| formula | symmetry | system | theory | remark | result |
|---|---|---|---|---|---|
| Ca3Ag3P2As | P-62m | - | PBEsol+D3(BJ) | doubtful: it includes the strain energy of another functional's geometry | enthalpy of formation -0.85 eV/atom |
| (11-20) rhombohedral TiTaCAl surface | R3m | 7.7 Å film | optB88-vdW | - | N(E) within ~0.2 eV of EF 0.622 states/eV per atom |
| (010) monoclinic AlB3N2P2 surface | Cm | 6.1 Å film | PBEsol | - | E_surf 0.73 J m⁻² |
| (110) tetragonal HfNbC2 surface | P4/mmm | 4.6 Å film | PBE | - | work function 3.19 eV |
| tetragonal Pt2CuAl6 | I4/mmm | - | SevenNet-0 (machine-learned potential) | without LO-TO splitting | top zone-centre optical mode 294 1/cm |
| (11-20) rhombohedral Si2GeSn surface | R3m | 8.1 Å film, hydrogen-capped | PBEsol | - | film thickness t between the outermost non-hydrogen atom centers 6.414 Å; d_min (non-H atoms only) 2.362 Å |
| monoclinic Cd4ZnSe4Te | Cm | neutral missing selenium atom (site 3 of 4), 30-atom cell, from the pure elements | PET-OMat-S+D3(BJ) (machine-learned potential) | - | defect formation enthalpy ΔHf 2.59 eV |
| orthorhombic HfZr3O8 | Pmm2 | fluorine-for-oxygen substitution (site 1 of 6), 3.12% F | PBE | - | cell length a 3.619 Å; b lattice parameter 7.279 Å; c-axis lattice parameter 5.255 Å; mean dopant-site bond length (CN = 2) 2.206 Å; relative variation of the volume per atom 0.263 % |
| (101) tetragonal NiGa2Se4 surface | I-42m | 14.8 Å film | PBE | - | mean nearest-neighbour distance 2.382 Å; distance between the top and bottom atomic planes of the slab 13.91 Å; min. internuclear distance 2.307 Å |
| cubic K2TaSbO6 | Fm-3m | chlorine-for-oxygen substitution, 1 in 24 | LDA | - | calculated widest DOS gap near the Fermi level EF 1.529 eV; calculated highest occupied to lowest unoccupied eigenvalue gap 0.000 eV |
| hexagonal KCaCO3F | P-6m2 | - | r2SCAN+D3(BJ)-ATM | - | calculated band gap 5.00 eV |
| monoclinic Sr4Ca4Sn3Ge | Pm | - | revTPSS | doubtful: it includes the strain energy of another functional's geometry | enthalpy of mixing ΔH_mix from the Pnma end members SrCaSn and SrCaGe 5.237 meV atom⁻¹ |
| monoclinic YCl3 | C2/m | 2D slab, 2 layers | PBE+D3(BJ) | doubtful | electron effective mass m* 1.37 m_0 |
| TiGeO4 | Cmmm | (010) surface, 6.4 Å film | PBE0 | - | calculated Eg^dir 4.234 eV |
| trigonal InGaSeTe | P3m1 | 2D slab, 1 layer | r2SCAN | doubtful | electron affinity 3.52 eV |
| hcp In | P6_3/mmc | substitutional cadmium dopant, 4.17% Cd | r2SCAN | - | N(E) within ~0.4 eV of EF 0.444 states/eV per atom |